First-principles data

Formula; Theory; Result
Cu(111) with one Cu atom 4.1 Å below the surface replaced by Ga; rev-vdW-DF2; "Ga height above the topmost atoms of the clean surface -4.14 Å; Ga off-centering distance 0.01 Å; shortest d(Ga–Cu) 2.57 Å; QTAIM charge of Ga 0.27 e; greatest distance moved by a host atom 0.03 Å"
Ta(110) with one Ta atom 2.2 Å below the surface replaced by Ga; rev-vdW-DF2; "Ga height above the topmost atoms of the clean surface -2.36 Å; Ga off-centering distance 0.12 Å; shortest d(Ga–Ta) 2.81 Å; QTAIM charge of Ga -0.56 e; greatest distance moved by a host atom 0.06 Å"
Ga in place of one Ir atom in the top plane of the stepped Ir(211) surface; rev-vdW-DF2; "Ga height above the topmost atoms of the clean surface 0.13 Å; Ga off-centering distance 0.13 Å; shortest d(Ga–Ir) 2.73 Å; QTAIM charge of Ga 0.51 e; greatest distance moved by a host atom 0.04 Å"